LiPd$_{2}$Sn intermetallic (#225), structure optimized with r2SCAN
functional: LAK + Boltzmann transport with a constant mean free path
remark: the same calculation in r2SCAN missed its lab check; the lattice has imaginary phonons at 295 K in one or more functionals
ordinary low-field Hall coefficient R$_{H}$ at 295 K (negative for electrons): 0.075 ×10⁻¹⁰ m³/C

the aqueous cleavage of the Si-O bond of Si(OH)F2-OSiH3 (a cluster model of SiO2) by water (helped by H3PO4), 3 further explicit waters, etchant at 1 mol/L, associative path
functional: ωB97M-V/SMD//B3LYP-D4
remark: this method missed its lab check; the change with temperature is unreliable
overall free-energy barrier ΔG‡ (80 °C, largest climb from the reactants or any earlier minimum): 71.7 kJ/mol
log₁₀(k$_{TST}$/s⁻¹) per bond (80 °C, [etchant] = 1 M): 2.3
overall free-energy barrier ΔG‡ (160 °C, largest climb from the reactants or any earlier minimum): 89.6 kJ/mol
log₁₀(k$_{TST}$/s⁻¹) per bond (160 °C, [etchant] = 1 M): 2.1